Simulation summary

* Ge3N4 in I41/amd, Bi substituting for Ge (4-fold site), 1 in 12: mBJ (remark: doubtful) total magnetic moment per cell 0.373 Bohr magnetons, largest local spin magnetic moment μ_spin 0.071 Bohr magnetons
* trigonal ordered Cd0.75Zn0.25S0.25Se0.75 in P3m1, No. 156, bismuth replacing selenium (site 2 of 3), substituted fraction x = 1/12: LDA (remark: doubtful: the moment doesn't fit the electron count, so bands are partly filled on this k-mesh) total magnetic moment per cell 0.664 Bohr magnetons, largest local spin magnetic moment μ_spin 0.333 Bohr magnetons
* stannite Cu2CdGeSe4, manganese replacing cadmium, substituted fraction x = 1/4: GGA-PBEsol total magnetic moment per cell 4.926 Bohr magnetons, largest local spin magnetic moment μ_spin 4.145 Bohr magnetons
* monoclinic Na2ZnGe2S6 in Cc, No. 9, mercury replacing sodium (6-fold site), substituted fraction x = 1/8: GGA-PBEsol total magnetic moment per cell 0.986 Bohr magnetons, largest local spin magnetic moment μ_spin 0.269 Bohr magnetons
* triclinic ordered Pb4SnS2.5Se2.5 in P-1, No. 2, indium replacing tin, substituted fraction x = 1/4: HSE (remark: doubtful) total magnetic moment per cell 0.000 Bohr magnetons, largest local spin magnetic moment μ_spin 0.000 Bohr magnetons
* plumboselite (Pb3SeO5), antimony replacing selenium, substituted fraction x = 1/4: MS-PBEl total magnetic moment per cell 1 Bohr magnetons, largest local spin magnetic moment μ_spin 0.188 Bohr magnetons
* monoclinic zinc indium fluoride (ZnInF5) in C2/c, No. 15, selenium replacing fluorine (site 1 of 3), substituted fraction x = 1/20: r²SCAN total magnetic moment per cell 1 Bohr magnetons, largest local spin magnetic moment μ_spin 0.613 Bohr magnetons
* orthorhombic scandium indium aluminum nitride (Sc3InAl2N6) in Pmmm, No. 47, germanium replacing aluminum, substituted fraction x = 1/8: DD-r²SCANH (remark: doubtful) total magnetic moment per cell 0.500 Bohr magnetons, largest local spin magnetic moment μ_spin 0.122 Bohr magnetons
* rhombohedral Ga2Al5As2Sb5 in R3m, No. 160, neutral arsenic-on-gallium antisite defect (next to 4 Sb), calculated in a cell of 42 atoms: TASK total magnetic moment per cell 0.008 Bohr magnetons, largest local spin magnetic moment μ_spin 0.001 Bohr magnetons
* chalcopyrite AgAlSe2 in I-42d, Rh substituting for Al, 1 in 8: r²SCAN+D3(BJ)-ATM total magnetic moment per cell 2 Bohr magnetons, largest local spin magnetic moment μ_spin 1.169 Bohr magnetons
* Ni2SiO4 spinel, sulfur replacing oxygen, substituted fraction x = 1/16: r²SCAN+rVV10 total magnetic moment per cell 16 Bohr magnetons, largest local spin magnetic moment μ_spin 1.697 Bohr magnetons
* Cs2Hg3Se4 in C2/m, Au substituting for Hg (next to 4 Se), 1 in 12: GGA-PBEsol total magnetic moment per cell 0.987 Bohr magnetons, largest local spin magnetic moment μ_spin 0.188 Bohr magnetons
* rhombohedral strontium thallium oxide (SrTl2O2) in R-3m, No. 166, mercury replacing thallium, substituted fraction x = 1/14: vdW-DF2 total magnetic moment per cell 1.001 Bohr magnetons, largest local spin magnetic moment μ_spin 0.227 Bohr magnetons
* rhombohedral zirconium titanium chromium nitride (Zr2Ti2CrN5) in R3m, No. 160, neutral nitrogen monovacancy (next to 6 Ti), calculated in a cell of 40 atoms: HSE total magnetic moment per cell 8.031 Bohr magnetons, largest local spin magnetic moment μ_spin 2.530 Bohr magnetons
* triclinic TlSbSe2 in P1, No. 1, arsenic replacing selenium (site 2 of 4), substituted fraction x = 1/24: AK13 total magnetic moment per cell 0.998 Bohr magnetons, largest local spin magnetic moment μ_spin 0.373 Bohr magnetons
* ZnSnSb2 in I-42d, Fe substituting for Sn, 1 in 8: r²SCAN total magnetic moment per cell 4.001 Bohr magnetons, largest local spin magnetic moment μ_spin 3.450 Bohr magnetons